First-principles data

According to r²SCAN, cesium tetrafluoroarsenate(III) (CsAsF4) (space group #4) has a calculated minimum direct band gap of 5.24 eV.
At the HSE level, Sr(VO)2(PO4)2·4H2O (space group #9) shows a calculated minimum direct band gap of 3.98 eV.
According to HSE, Li3ZrV2Se6 (space group #12) has a calculated minimum direct band gap of 1.22 eV.
According to HSE, Cs2RbIrBr6 (space group #225) has a calculated minimum direct band gap of 3.15 eV, a calculated fundamental gap including spin–orbit effects of 2.92 eV and a calculated lowest direct energy gap with spin–orbit effects of 2.92 eV.
At the HSE level, Sr2TaN3 (space group #15) shows a calculated minimum direct band gap of 3.56 eV, a calculated fundamental gap including spin–orbit effects of 3.51 eV and a calculated lowest direct energy gap with spin–orbit effects of 3.55 eV.
At the r²SCAN level, KRhIO6 (space group #149) shows a calculated minimum direct band gap of 0.47 eV and a calculated fundamental gap including spin–orbit effects of 0.39 eV.
At the r²SCAN level, AcZnIO6 (space group #149) shows a calculated minimum direct band gap of 2.87 eV and a calculated fundamental gap including spin–orbit effects of 2.80 eV.
At the HSE level, La2UN4 (space group #55) shows a calculated minimum direct band gap of 2.72 eV, a calculated fundamental gap including spin–orbit effects of 2.17 eV and a calculated lowest direct energy gap with spin–orbit effects of 2.49 eV.
At the HSE level, Rb2PdF6 (space group #225) shows a calculated minimum direct band gap of 4.61 eV and a calculated fundamental gap including spin–orbit effects of 4.52 eV.
According to HSE, CsSbTeO6 (space group #149) has a calculated minimum direct band gap of 4.72 eV, a calculated fundamental gap including spin–orbit effects of 4.50 eV and a calculated lowest direct energy gap with spin–orbit effects of 4.71 eV.
At the GW (G0W0 from r²SCAN) level, antimony telluroiodide (SbTeI) (space group #12) shows a calculated minimum direct band gap of 1.81 eV, a quasiparticle residue at the top of the valence band of 0.76, a quasiparticle renormalization factor Z at the CBM of 0.77, a calculated fundamental gap including spin–orbit effects of 1.29 eV and a calculated lowest direct energy gap with spin–orbit effects of 1.61 eV. When SbTeI (phase not stated) is measured, the optical gap is 1.25 eV (along c, E parallel to c).
At the HSE level, Na3Ca2PuO6 (space group #12) shows a calculated minimum direct band gap of 3.19 eV.
According to r²SCAN, Gd2W3O12 (space group Pba2) has a calculated minimum direct band gap of 4.70 eV and a calculated fundamental gap including spin–orbit effects of 4.67 eV.
At the HSE level, Ba2AmOsO6 (space group #225) shows a calculated minimum direct band gap of 1.17 eV.
At the HSE level, Cs2CeCl6 (space group Fm-3m) shows a calculated minimum direct band gap of 3.35 eV and a calculated fundamental gap including spin–orbit effects of 3.26 eV.
At the HSE level, Na2GaMoF8 (space group Cmmm) shows a calculated minimum direct band gap of 4.29 eV.